Computed values

We ran r2SCAN shifted to the HSE06 gap on monoclinic V3CsO8 (P21/m) and found that its direct optical absorption onset E_onset at 1 μm⁻¹ is 3.57 eV, its calculated absorption onset relative to the band gap is 0.12 eV, its direct optical absorption onset E_onset at 10 μm⁻¹ is 3.61 eV, its absorption coefficient at 589 nm from direct transitions is 0.00 per μm and its limiting efficiency of a 0.5-micrometre-thick solar cell based on the direct absorption spectrum is 0.9 %.
We ran r2SCAN shifted to the HSE06 gap on orthorhombic ZnCaH4 (Cmcm) and found that its direct optical absorption onset E_onset at 1 μm⁻¹ is 4.55 eV, its calculated absorption onset relative to the band gap is 0.44 eV, its direct optical absorption onset E_onset at 10 μm⁻¹ is 5.05 eV, its absorption coefficient at 589 nm from direct transitions is 0.00 per μm and its limiting efficiency of a 0.5-micrometre-thick solar cell based on the direct absorption spectrum is 0.0 %.